When SrY2PtO5 in P4/mbm is calculated with r2SCAN meta-GGA (remark: has imaginary modes), the most imaginary phonon frequency is -114 cm-1 and the highest phonon frequency is 771 cm-1.
We ran r2SCAN+U and HSE06 on tetragonal MnNiZnO4 in P4122, No. 91 and found that its highest polar longitudinal frequency is 707 cm-1.
We ran r2SCAN meta-GGA on xenotime yttrium orthophosphate (at 600 K) and found that its lattice thermal conductivity is 8.3 W/(m K), its isotopically pure lattice thermal conductivity is 8.3 W/(m K), its lattice thermal conductivity in 100 nm grains is 6.3 W/(m K), its lattice thermal diffusivity is 2.8 mm²/s, its isochoric heat capacity is 3.00 MJ/(m³ K) and its heat capacity weighted anharmonic linewidth percent of frequency is 1.9.
We ran r2SCAN+U on monoclinic Ni2Ge3O8 in C2/m, No. 12 and found that its magnetic moment is 0.00 μB per atom.
We ran r2SCAN meta-GGA on orthorhombic PtCuY2Ba2O8 in Pnma, No. 62 and found that its mean phonon frequency (Ba) is 101 cm-1, its mean phonon frequency (Y) is 199 cm-1, its mean phonon frequency (Cu) is 203 cm-1, its mean phonon frequency (Pt) is 190 cm-1 and its mean phonon frequency (O) is 384 cm-1.
We ran r2SCAN meta-GGA on hexagonal GaMnSm3S7 in P63, No. 173 and found that its vibrational free energy (50 K) is 35 meV/atom, its vibrational free energy (100 K) is 32 meV/atom, its vibrational free energy (200 K) is 15 meV/atom, its vibrational free energy (298 K) is -13 meV/atom, its vibrational free energy (600 K) is -140 meV/atom and its vibrational free energy (1000 K) is -367 meV/atom.
When trigonal Cr2Ga4O9 in P-3c1, No. 165 (at 600 K) is calculated with r2SCAN+U, the cubic forces at classical thermal displacements percent of harmonic is 19, the four phonon percent of heat carrying phonons scattering is 9 and the tunnelling percent of conductivity is 13.
When rhombohedral InY3O6 in R-3, No. 148 is calculated with r2SCAN meta-GGA, the strongest Raman line is 437 cm-1, the strongest Raman line percent of area is 16, the strongest Raman line efficiency is 44 ×10⁻⁹ per cm per sr, the total Raman efficiency is 280 ×10⁻⁹ per cm per sr and the mean electronic permittivity is 3.80.
We ran r2SCAN + SOC on hole transport in cubic trimagnesium dinitride in Ia-3, No. 206 and found that its Seebeck coefficient at 900 K (doping 1e+18 per cm³) is 883 μV/K, its Seebeck coefficient at 900 K (doping 1e+19 per cm³) is 685 μV/K, its Seebeck coefficient at 900 K (doping 1e+20 per cm³) is 487 μV/K and its Seebeck coefficient at 900 K (doping 1e+21 per cm³) is 289 μV/K.
We ran HSE06 + SOC on hole transport in tetragonal ordered ZnSe0.2S0.8 in I-4m2, No. 119 and found that its Seebeck coefficient at 600 K (doping 1e+18 per cm³) is 646 μV/K, its Seebeck coefficient at 600 K (doping 1e+19 per cm³) is 450 μV/K, its Seebeck coefficient at 600 K (doping 1e+20 per cm³) is 265 μV/K and its Seebeck coefficient at 600 K (doping 1e+21 per cm³) is 116 μV/K.
We ran r2SCAN meta-GGA on orthorhombic strontium metatantalate in Pnma, No. 62 (at 300 K) and found that its median speed (heat carriers along the worst direction) is 2.1 km/s and its median lifetime (heat carriers along the worst direction) is 12 ps.
When PtGeS3 in C2/m is calculated with r2SCAN + SOC, the undoped Seebeck coefficient with scattering by density of states (900 K) is -719 μV/K.